Task: estimate the r²SCAN0 result for Mg2Pb3Se3TeS (Imm2) (remark: doubtful: it includes the strain energy of another functional's geometry).
Answer: energy of mixing ΔE_mix (reference states: Mg₂Pb₃Se₃Te₂ and Mg₂Pb₃Se₃S₂, both in space group Imm2) 9.392 meV/atom